Computed values

Crystal	Symmetry	Theory	Result
GeAsTe4I3	P3m1	r2SCAN+D4	net moment 0.00 μB/atom
K2BrCl5	R-3m	evGW0 from r2SCAN	least direct gap by evGW0 5.58 eV